r²SCAN gives PtAl3 (Cmcm) a mean Bader charge (Pt) of -4.45 e and a mean Bader charge (Al) of 1.48 e.
r²SCAN predicts that triclinic Hf8Ni21 (P-1) has a mean Bader charge (Hf) of 1.61 e and a mean Bader charge (Ni) of -0.61 e.